DFT results

Bi$_2$Sn$_3$Se$_3$ in Pm-3m by r2SCAN+rVV10 → shear modulus 25 GPa, Young's modulus 65 GPa
BP in P63mc by hybrid DFT (HSE06) → theoretical band gap 2.07 eV; vs observed: BP (F-43m): band gap 2.1 eV (indirect)